Simulation summary

an isolated slab with 6 metal-atom layers built from bulk P42/nmc ZrO₂ in the (101) orientation (indexed on a 3.6 × 3.6 × 5.2 Å cell, bare, doped with 1 Be for Zr and 1 O vacancy per 45 Å² cell, dopants in the second cation layer) was studied in r2SCAN+rVV10 (remark: this method missed its lab check; the doped film is only metastable; the doped film is only metastable with the dopants in the middle), where its segregation energy from the film's middle (negative if favorable) equals -0.927 eV per Be.
a freestanding (001)-oriented HfO₂ thin film 6 cation layers thick, cut from the ferroelectric orthorhombic Pca2_1 phase (polar axis c, 1×2 cell, with 2 × (OH⁻ added on the positive face and H⁺ added on the negative face), doped with 1 Be for Hf and 1 O vacancy per 52 Å² cell, dopants in the outermost cation layer at the polarization's positive face) was studied in PBEsol on r2SCAN+rVV10 geometries (remark: the same calculation in r2SCAN+rVV10 missed its lab check; includes a lasting rearrangement of the host; includes a rearrangement of a face with the dopants in the middle), where its segregation energy from the film's middle (negative if favorable) equals -0.394 eV per Be.
a free-standing (001) film of 6 cation layers cut from monoclinic (P21/c) Hf0.5Zr0.5O2 (Hf and Zr in alternate planes, 2×1 cell, bare, doped with 1 Be for Hf and 1 O vacancy per 53 Å² cell, dopants in the second cation layer at the face with the lower vacuum level before doping) was studied in r2SCAN on r2SCAN+rVV10 geometries (remark: the same calculation in r2SCAN+rVV10 missed its lab check), where its segregation energy from the film's middle (negative if favorable) equals -0.657 eV per Be.